With DFT (PBE), we obtain for the Ce-Pa compound CePa3 [Pm-3m] a magnetization M of 0.00 Bohr magnetons per atom.
Calculations on Ru: the Ru(0001) surface with 3 C and 1 O added, structure a10f35 with PBEsol yield an energy relative to the starting structure of 0.10 eV.